DFT results

[r²SCAN on r²SCAN+rVV10 geometries] 2H-WSe2 (P63/mmc) substitutionally doped with iron to 6.7×10²⁰ cm⁻³ (4.17% of the tungsten sites), bulk layered crystal, neutral periodic doping, lattice not relaxed after doping (undoped r2SCAN+rVV10), site symmetry -6m2, without SOC (remark: not checked against measurements; another form is close in energy, and other methods may prefer it; the valence band edge is ill-defined): band-center energy of the second-lowest Fe d level in the minority-spin conduction band, referenced to the VBM = 2.00 eV, minimum of the second-lowest minority-spin Fe d-derived conduction-band level relative to the valence band maximum = 1.90 eV, E_top − E_VBM of the second-lowest minority-spin Fe d-derived level in the conduction band = 2.06 eV, occupation of the second-lowest Fe-d state within the conduction band (minority-spin channel) = 0.0 %, Fe weight of the second-lowest minority-spin Fe d state in the conduction band = 57 %
[DFT-PBEsol] tetragonal (P42/nmc) ZrO2 with V on 3.12% of the cation sites and N on 1.56% of the anion sites, stress-free, one quasi-random Zr31VO63N cell (remark: the same calculation in r2SCAN+rVV10 missed its lab check): energy above the polar orthorhombic phase (Pca2_1) = 14.6 meV per formula unit
[r²SCAN+rVV10] unpassivated Re(0001) surface, reaction TiCl4 → TiCl3* + Cl* (dissociative adsorption), periodic surface cell, 1.05 nm²: zero-point energy correction to the adsorption energy before reaction = 0.01 eV
[B2GP-PLYP-D3(BJ)//ωB97X-D3(BJ)] gas-phase dissociative ionization PH2(hmds) + e⁻ → PH2 + hmds⁺ (rearranged) + 2 e⁻, hmds: bis(trimethylsilyl)amido (remark: not checked against measurements): thermodynamic threshold energy at 0 K = 8.94 eV
[DD-r²SCAN] 4H-SiC (P63mc), Si on C's site next to interstitial H, on the hexagonal site of C, net spin 1 μB at charge 0 and 0 μB at charge -1, in a metastable form at charge -1 (remark: one charge is never the lowest (negative U); such values missed their lab check): emission linewidth at 0 K for electron capture by the 0 charge state = 0.50 eV, emission FWHM at 0 K for hole capture in charge state -1 = 0.49 eV
[r²SCAN-D4//rev-vdW-DF2] sublimation Al3(C6H18PSi2)3H6(s) → Al3(C6H18PSi2)3H6(g) (C6H18PSi2 has SMILES C[Si](C)(C)[P-][Si](C)(C)C), molecular crystal, space group P63 (remark: the same calculation in rev-vdW-DF2 missed its lab check on differences between like compounds): electronic energy change on sublimation (no vibrational terms) = 143.6 kJ mol⁻¹, subl. enthalpy (298 K) = 139.6 kJ mol⁻¹, D4 dispersion contribution to the static sublimation energy = 105.5 kJ mol⁻¹
[optB88-vdW//rev-vdW-DF2] SiCl4* dissociation into SiCl3* and Cl* on Si-terminated Mo3Si(110) with 14.8 preadsorbed F atoms per nm², cell cross-section 1.35 nm^2 (remark: the same calculation in rev-vdW-DF2 missed its lab check on clean surfaces' barriers; the layer has a lower arrangement that the search missed; the barrier may be too high, as the path starts above the reactants' lowest state; the surface itself rearranges; the layer rearranges into a higher form than its reference, and a lower one may exist; may include a further rebuilding of the surface; no saddle was found on the path): highest energy on the proposed pathway, relative to the vapor-phase reactant = 1.66 eV
[DFT (r2SCAN)] non-crystalline In-Ga oxide of metal composition In:Ga = 2:1, O atom (neighbours Ga at 1.86 Å (which has 4 O), In at 2.12 Å (6 O), In at 2.14 Å (5 O); 2.58 Å from the defect) at interstitial H (charge -1; as H on metal; nearest metals In at 1.8 Å, In at 1.8 Å, Ga at 3.0 Å, Ga at 3.1 Å and In at 3.3 Å) (remark: such values missed their lab check; a learned potential made the glass; usually not the lowest form at this charge): ¹⁷O quadrupolar coupling constant C_Q = 4.39 MHz, quadrupole asymmetry parameter η = 0.13
[TASK] oxygen vacancy (V_O) close to the interface between amorphous ZrO2 and amorphous SiO2, a-ZrO2 side of interface 1, d = 0.3 Å (remark: one site in one model; the glass itself may hold the carrier; the same calculation in HSE06 missed its lab check): 0/-1 trap level above the valence band edge of amorphous ZrO2 = 4.18 eV, -1/-2 trap level above the valence band edge of amorphous ZrO2 = 4.34 eV
[r²SCAN on HSE06 geometries] rutile TiO2 (P42/mnm), Rh on Ti's site, charge +1, spin 1, about Cs symmetry, nucleus: O with 1 Rh at 1.96 Å and 2 Ti at 1.96 to 2.00 Å, 1.96 Å from the atom with the most spin, mean of 4 alike: nuclear quadrupole coupling constant of ¹⁷O = -4.91 MHz, ∫(ρ↑ − ρ↓) dV over the atom's Voronoi cell = 0.090 electrons
[PBEsol + non-self-consistent spin-orbit coupling on rescaled r²SCAN geometries] Al3Ir (P63/mmc), free-standing 1.6 nm diameter [2-1-10] nanowire, 56 atoms per repeat, as Al42Ir14, 300 K, current along the wire (remark: not checked against measurements; partly reconstructed from the ideal cut; a slightly lower magnetic state may exist): ballistic Landauer conductance at μ − EF = -0.2 eV = 8.57 G₀, ballistic Landauer conductance at μ − EF = -0.1 eV = 7.30 G₀, ballistic Landauer conductance at μ − EF = +0.1 eV = 7.69 G₀, ballistic Landauer conductance at μ − EF = +0.2 eV = 8.88 G₀
[harmonic transition-state theory on RPBE//rev-vdW-DF2] reaction Mo((CH3)3CN)2(N(CH3)2)2* → Mo(CH3C(CH2)(CH3)N)((CH3)3CN)(N(CH3)2)2* + H* on Mo/Si-terminated tetragonal MoSi2(110): log10 of the reverse rate coefficient in s⁻¹ per surface site at 300 °C, for unit coverages of the reacting species = 6.3, log10 γ at 300 °C, γ = reaction probability per gas-surface collision = -25.2
[B2GP-PLYP-D3(BJ)//ωB97X-D3(BJ)] gas-phase dissociative electron attachment e⁻ + V(NtBu)H3 → VH3 + NtBu⁻ (remark: not checked against measurements; the double hybrid and the other functionals disagree): thermodynamic threshold energy at 0 K = 4.97 eV
[DFT (r2SCAN)] C_O + H near the interface of amorphous Al2O3 on amorphous InGaZn4O7, a-Al2O3 side of interface 1, d = 0.3 Å (remark: one site in one model; a metastable level in HSE06; the same calculation in HSE06 missed its lab check): +2/+1 trap level above the valence band edge of amorphous InGaZn4O7 = 0.51 eV, 0/-1 trap level above the valence band edge of amorphous InGaZn4O7 = 1.03 eV
[r²SCAN with a full core hole] amorphous oxide with a metal composition of In:Ga:Zn = 2:1:3, O atom (neighbours In at 2.03 Å (which has 6 O), In at 2.19 Å (6 O), In at 2.20 Å (6 O), In at 2.35 Å (5 O)), defect-free quenched configuration #2, spectral broadening 1 eV, measured ZnO peak used as the energy calibration standard (remark: such values missed their lab check; a learned potential made the glass): onset energy of the oxygen K-edge NEXAFS spectrum at the 0.25 Mb level = 531.70 eV, normalized first moment of the O K-edge XAS spectrum over 528–548 eV = 538.31 eV, O K-edge NEXAFS peak position (1st of 3) = 533.2 eV, absorption peak position E_peak at the O K edge (peak 2 of 3) = 536.8 eV, E_peak (O K-edge absorption, peak 3 of 3) = 540.2 eV
[r²SCAN+rVV10] O dangling bond (back-bonded to two Hf atoms) with added H near the amorphous HfO2/monolayer WS2 interface, a-HfO2 side of interface 2, d = 1.5 Å (remark: one site in one model; this method missed its lab check): O-H bond length, charge state 0 = 0.969 Å, ωe of the O-H stretch, charge state 0 = 3688 cm-1, anharmonic O-H stretch LVM frequency, charge state 0 = 3504 cm-1, harmonic vibrational frequency of the O-D stretch, charge 0 = 2685 cm-1, anharmonic O-D stretch wavenumber at charge state 0 = 2587 cm-1
[HISS + transition-state theory with r²SCAN prefactors] interstitial H in amorphous Sn-Zn oxide (Sn:Zn = 1:2), 154-atom sample no. 2 (remark: a learned potential made the glass; the activation energy is too high, to judge by measurements on In-Ga-Zn oxides): Ea of defect diffusion in charge state +1, 100–400 °C = 1.60 eV, log10 of the diffusion pre-exponential factor D0 in cm²/s, charge state +1, 100 to 400 °C = 0.2
[rev-vdW-DF2] decomposition of surface-bound CHCHO to surface-bound CHCO and hydrogen adatom on Ir(100) (remark: not checked against measurements): ΔE of reaction with adsorbates at infinite separation = -0.21 eV
[LAK on r²SCAN geometries] amorphous In-Ga oxide (In:Ga = 1:2), In atom (bonded to 5 O; to 6 O without the defect; 3.42 Å from the defect) at interstitial H (charge +1; as a hydroxyl; nearest metals Ga at 2.3 Å, Ga at 2.4 Å, In at 2.8 Å, Ga at 3.0 Å and Ga at 3.0 Å) (remark: such values missed their lab check, which had only other elements; a learned potential made the glass): indium-115 quadrupolar coupling C_Q = -236 MHz
[DFT-PBEsol] Cr at the coincidence interface of Mo(001) with TiN(001), one solute atom per 0.79 nm², matched at 8:9 surface cells, rotated by 45°, TiN strained by -0.7% and -0.7% (remark: the same calculation in r2SCAN missed its lab check; an idealized interface, with no sites tried inside the TiN): Rice-Wang change in work of separation per solute atom, solute on the TiN fracture surface (negative if embrittling) = 3.84 eV
[HSE06 ΔSCF on r²SCAN geometries] zircon-type HfSiO4, complex of an Al atom occupying a Si lattice site and antisite Si on the Hf sublattice, charge -1, atom: O with 1 Al at 1.74 Å and 2 Hf at 2.03 to 2.20 Å, 1.7 Å from the defect (remark: such values missed their lab check): O 1s core-level shift relative to the perfect crystal = -1.27 eV
[r²SCAN with a full core hole] amorphous oxide with a metal composition of In:Ga:Zn = 1:1:2, O atom (neighbours Ga at 1.87 Å (which has 4 O), Zn at 1.90 Å (3 O), Zn at 2.00 Å (4 O), Zn at 2.38 Å (4 O)), defect-free quenched configuration #5, spectral broadening 1 eV, measured ZnO peak used as the energy calibration standard (remark: such values missed their lab check; a learned potential made the glass): onset energy of the oxygen K-edge NEXAFS spectrum at the 0.25 Mb level = 532.75 eV, normalized first moment of the O K-edge XAS spectrum over 528–548 eV = 538.46 eV, O K-edge NEXAFS peak position (1st of 2) = 535.3 eV, absorption peak position E_peak at the O K edge (peak 2 of 2) = 546.2 eV
[harmonic transition-state theory on optB88-vdW//rev-vdW-DF2] Mo(CH2CHCH2)(CO)2(ads) → Mo(CO)2(ads) + CH2CHCH2(ads) on Mo(111) (remark: the same calculation in rev-vdW-DF2 missed its lab check on barriers; the barrier may be far too high, as the path may not begin at the reactant's lowest pose): log₁₀ of the forward rate constant kf (s⁻¹) at 200 °C = 6.9, log₁₀ of the forward rate constant kf (s⁻¹) at 300 °C = 8.2, log₁₀ of the forward rate constant kf (s⁻¹) at 400 °C = 9.1, log10 of the reverse rate coefficient in s⁻¹ per surface site at 300 °C, for unit coverages of the reacting species = 10.3
[transition-state theory with Eckart tunneling on ωB97M-V//ωB97X-D3(BJ)] ligand redistribution Sn(C2H5)2(CH3)2(g) + Zn(C2H5)2(g) → Sn(C2H5)3(CH3)(g) + Zn(C2H5)(CH3)(g) (remark: not checked against measurements): log10 rate constant (cm3 molecule-1 s-1, 100 °C, high-P limit) = -35.4, log10 rate constant (cm3 molecule-1 s-1, 200 °C, high-P limit) = -31.5, log10 rate constant (cm3 molecule-1 s-1, 300 °C, high-P limit) = -28.9, log10 rate constant (cm3 molecule-1 s-1, 400 °C, high-P limit) = -27.0